Simulation summary

| formula | symmetry | system | functional | WF [eV] |
|---|---|---|---|---|
| rhombohedral Na1 S2 Th1 | R-3m, no. 166 | (10-14) slab | r2SCAN+rVV10 | 2.51 |